Simulation summary

Ti₂Pt₂InAl (No. 187); r²SCAN; relative change in magnetic moment per unit volumetric strain, (dM/M)/(dV/V) 3.20; bulk modulus (K) 155 GPa
Ba₃SrIr₂O₉ (No. 15); r²SCAN; relative change in magnetic moment per unit volumetric strain, (dM/M)/(dV/V) 0.46; bulk modulus (K) 103 GPa
V₄CrGa (No. 12); r²SCAN; relative change in magnetic moment per unit volumetric strain, (dM/M)/(dV/V) 4.77; bulk modulus (K) 121 GPa
CuMnVS₄ (No. 74); r²SCAN; relative change in magnetic moment per unit volumetric strain, (dM/M)/(dV/V) 0.79; bulk modulus (K) 92.9 GPa
Co₂MoGa (No. 123); r²SCAN; relative change in magnetic moment per unit volumetric strain, (dM/M)/(dV/V) 3.09; bulk modulus (K) 167 GPa
Ti₅VCo₆ (No. 71); r²SCAN; relative change in magnetic moment per unit volumetric strain, (dM/M)/(dV/V) 1.67; bulk modulus (K) 167 GPa
ordered Sr₂Ga₀.₅Al₀.₅ (No. 123); r²SCAN; relative change in magnetic moment per unit volumetric strain, (dM/M)/(dV/V) 0.18
Ba₃InSi (No. 12); r²SCAN; relative change in magnetic moment per unit volumetric strain, (dM/M)/(dV/V) 0.40; bulk modulus (K) 15.3 GPa